Computed values

r2SCAN+rVV10 with HSE06 band edges predicts that a Mg atom occupying an In lattice site (MgIn) in cubic In3AlAs4 [No. 215] (chemically ordered alloy, elemental reservoirs (Δμ_i = 0 for all species)) (remark: not checked against measurements) has a formation energy ΔE_f with the Fermi level at the center of the bandgap of -0.11 eV and a stable charge state q at midgap E_F of -1 e.
PBE0-D3(BJ)//ωB97X-D3(BJ) predicts that the gas-phase dissociative ionization e⁻ + Si(CH2SiMe3)(OMe)3 → Si(OMe)3 + CH2SiMe3⁺ (rearranged) + 2 e⁻ (remark: not checked against measurements) has a thermochemical threshold at 0 K of 10.45 eV.
r2SCAN ΔSCF on HSE06 geometries gives a Si atom (bonded to 4 O at 1.60 to 1.68 Å; 2.6 Å into the amorphous SiO2 from the SiO2/HfO2 interface nearest the channel's lower face) in a stack of HfO2/SiO2 on strained Si0.5Ge0.5(001) with the in-plane lattice constant of Si (remark: atoms' shifts narrowly missed their lab check; one small model of the interface; the alloy is an ordered stand-in; the frozen core made Si's shifts 12% too large in test molecules; includes this model's interface dipole) a Si 2p core-level shift with respect to the mean binding energy in the Si0.5Ge0.5 interior of 4.66 eV.
scalar-relativistic Hartree-Fock predicts that a single gas-phase pair of neutral Rh and Os atoms (lowest-lying state found, measured from the free-atom dissociation limit) (remark: not checked against measurements; lacks spin-orbit coupling, which matters here) has an interaction energy ΔE_int at 1.1 Å of 147.4 eV, an interaction energy ΔE_int at 1.2 Å of 89.86 eV, an interaction energy ΔE_int at 1.3 Å of 54.91 eV, an interaction energy ΔE_int at 1.4 Å of 33.80 eV, an interaction energy ΔE_int at 1.5 Å of 21.24 eV and an interaction energy ΔE_int at 1.6 Å of 13.96 eV.
r2SCAN+rVV10//rev-vdW-DF2 predicts that the reaction Al(CH3CH(CH2)CH3)2F* → Al(CH3CH(CH2)CH3)F* + CH3CH(CH2)CH3* on Al/Rh-terminated RhAl(110) (remark: the same calculation in rev-vdW-DF2 missed its lab check) has an activation energy (E_a) relative to the adsorbed reactant state of 0.34 eV and a TS energy vs. gas-phase reactant of -2.06 eV.
r2SCAN meta-GGA predicts that erbium-doped zinc blende AlN, 16.7 at.% on the cation sublattice (cell and ions relaxed to zero stress, single Al40Er8N48 SQS cell) (remark: not checked against measurements) has an a-axis lattice constant of 4.507 Å.
r2SCAN+rVV10 on rescaled rev-vdW-DF2 geometries gives the Ti_Si defect 3.0 Å beneath the Co/Si-terminated (100) surface of CoSi (remark: the same calculation in rev-vdW-DF2 missed its lab check on pure metals; the slab may have a lower magnetic state) an impurity segregation energy, E(this site) − E(same site type 4.4 Å deep) of -0.04 eV.
transition-state theory on rev-vdW-DF2//r2SCAN+rVV10 gives the reaction O-[C3H9Si]* + AlMe3 → O-AlMe2* + [C3H9Si]Me (AlMe3 = trimethylaluminium) at a full inhibitor layer of (dimethylamino)trimethylsilane (bound by SiMe3(NMe2) + H* → SiC3H9* + C2H7N; 2.8 per nm²), less one molecule per cell, on a-SiO2 with an OH site density of 4.1 sites/nm² (A = 1.45 nm², P = 10 Pa) (remark: not checked against measurements; one patch of a glass that a learned potential made; the slab has a lower form; with estimated vibrations) a decadic logarithm of the rate coefficient in s⁻¹ for reaction out of the adsorbed state at 250 °C of -7.7.
r2SCAN+rVV10 gives a neutral Bi atom on Si's site in H-covered Si(110) (1.25 nm² cell) an average length of the bonds to the host lattice formed by bismuth in the topmost atomic plane of 2.85 Å, a mean Bi–host bond distance with Bi in the 2nd atomic layer of 2.68 Å, a mean distance from Bi in the third atomic layer to its bonded host neighbours of 2.65 Å, a mean length of the Bi atom's bonds to the host (in the fourth atomic layer) of 2.65 Å, a d_avg of the Bi–host bonds with Bi in atomic layer 6 of 2.64 Å and a mean length of the Bi atom's bonds to the host (in the top atomic layer, without that site's H) of 2.67 Å.
r2SCAN+rVV10 gives scandium-doped wurtzite AlN (25% of cation sites) (zero stress, one Al36Sc12N48 special quasirandom structure (SQS), single-domain) a piezoelectric charge coefficient (d33) of 14.8 pm/V, a piezoelectric charge coefficient (d31) of -5.5 pm/V, a piezoelectric charge coefficient (d15) of -2.5 pm/V and an effective thin-film piezoelectric constant d33,f, clamped in plane, along c of 9.06 pm/V.
scalar-relativistic MP2 gives a single gas-phase pair of neutral As and Nb atoms (lowest-lying state found, measured from the free-atom dissociation limit) (remark: not checked against measurements) an interaction energy ΔE_int at 1.5 Å of 16.20 eV, an interaction energy ΔE_int at 1.6 Å of 8.847 eV, an interaction energy ΔE_int at 1.8 Å of 0.413 eV, an interaction energy ΔE_int at 2 Å of -2.934 eV and an interaction energy ΔE_int at 2.2 Å of -3.672 eV.
r2SCAN + SOC gives YCoAl2 [Cmcm] (r2SCAN structure, axes a < c < b) an areal ballistic conductance for transport normal to the (111) plane of 0.605 ×10¹⁵ S/m².
RPBE on rescaled rev-vdW-DF2 geometries predicts that Sb_Si in PtSi(011) (Si termination, depth 5.1 Å) (crystal axes b, a, c in order of increasing length) (remark: the same calculation in rev-vdW-DF2 missed its lab check on pure metals) has a substitutional impurity formation energy (μ_Sb set by gaseous SbH3 minus 3/2 H2, μ_Si by bulk solid Si) of 0.53 eV.
DFT-LDA gives Mg+Zr co-substituted GaN in the zinc blende structure (cation site fractions: Mg 4.17%, Zr 4.17%) (cell and ions relaxed to zero stress, single Ga44Mg2Zr2N48 SQS cell) (remark: not checked against measurements) an E − E_wz of 25.2 meV per formula unit.
optB88-vdW//rev-vdW-DF2 gives CCN(ads) → C2(ads) + N(ads) on the Rh(111) surface (remark: the same calculation in rev-vdW-DF2 missed its lab check) an activation energy (E_a) relative to the adsorbed reactant state of 2.27 eV.
r2SCAN+rVV10 gives Hf0.5Zr0.5O2:B (Pca2₁, 6.25% cation-site substitution, 1.56% of O sites vacant for charge balance) (cell and ions relaxed to zero stress, single Hf15Zr15B2O63 SQS cell, single-domain state, 1 along the long axis, 3 along P measured from the fluorite phase) (remark: not checked against measurements) an elastic modulus C11 of 341 GPa, an elastic modulus C22 of 365 GPa, an elastic modulus C33 of 377 GPa, an elastic modulus C23 of 123 GPa, an elastic modulus C13 of 112 GPa and an elastic modulus C12 of 127 GPa.
r2SCAN+rVV10 predicts that the removal of one surface atom as NH3(g) on H/AlN(10-10) with 4.3 H atoms nm⁻² adsorbed on the originally clean surface (periodic surface cell, 0.93 nm² in area) (remark: not checked against measurements; an upper bound) has a lowest-energy removal cost among the sites examined, any ligands taken off the surface of 6.09 eV.
ωB97X-D3(BJ) gives the reactant complex of the gas-phase reaction Hf(N(CH3)2)3Cp + C6H5OH → Hf(OC6H5)(N(CH3)2)2Cp + HN(CH3)2 (singlet; second reactant: a molecular model of a phenolic hydroxyl; surface modeled: an oxidised carbon mask, or a resist) a S − S(separated reactants) at 298 K and 1 bar of -197.2 J/(mol K) and a net Hirshfeld charge on the first reactant moiety of 0.06 e.
LAK on r2SCAN geometries predicts that an O atom (bonded to 2 In, 1 Ga and 1 Zn; 2.96 Å from the defect) at interstitial H (charge -1; as H on metal; nearest metals Ga at 1.6 Å, In at 2.5 Å, In at 2.8 Å, In at 3.1 Å and Ga at 3.2 Å) in InGaZnO4 in the amorphous phase (remark: such values missed their lab check; a learned potential made the glass; usually not the lowest form at this charge) has a ¹⁷O quadrupole coupling constant (C_Q) of -2.98 MHz.
RPBE predicts that the O interstitial at the NiSi2(111)/3C-SiC(111) coincidence interface with both sides Si-terminated (one solute per 1.13 nm² of interface, lattice-matched at 9:13 surface cells with a 13.9° twist, mismatch strain of 2.9% and 2.9% taken up by SiC) (remark: not checked against measurements; an idealized interface, with no sites tried inside the SiC) has a segregation energy of the most favorable segregation site, with respect to an interstitial site in bulk NiSi2 (negative for binding) of -2.09 eV.
PBE0-D3(BJ) predicts that the gas-phase reaction Ru(EtCp)Me(CO)2 → RuMe(CO)2 + EtCp (remark: not checked against measurements) has a DH_298 (bond dissociation enthalpy) of 400.8 kJ/mol and a ΔS_rxn at 298 K and 1 bar of 230 J/(mol K).
r2SCAN + T-matrix and Boltzmann transport gives Fe in an interstitial position (Fe_i) in cubic diamond (carbon) (charge state +1, 1 unpaired electron, free-carrier scattering neglected, defect concentration 1 × 10²⁰ cm⁻³) (remark: this method missed its lab check on dopants that give free carriers; leaves out scattering by the defect's spin or reorientation) a mean phonon-defect scattering rate at 4 THz (force-constant perturbation only) of 1.8 ns⁻¹, a mean phonon-defect scattering rate at 6 THz (force-constant perturbation only) of 12 ns⁻¹, a mean phonon-defect scattering rate at 8 THz (force-constant perturbation only) of 55 ns⁻¹, a mean phonon-defect scattering rate at 12 THz (force-constant perturbation only) of 270 ns⁻¹, a mean phonon-defect scattering rate at 16 THz (force-constant perturbation only) of 220 ns⁻¹ and a mean phonon-defect scattering rate at 24 THz (force-constant perturbation only) of 210 ns⁻¹.
r2SCAN on HSE06 geometries gives N on Si's site in diamond cubic Si [Fd-3m] (charge 0, spin 1/2, about C3v symmetry, nucleus: Si with 3 Si at 2.32 Å, with the most spin) an integrated spin magnetization in the atom's Voronoi volume of 0.538 electrons.
GGA-PBEsol gives hexagonal InTaS2 [No. 187] a cell parameter a of 3.273 Å and a c lattice constant of 8.724 Å.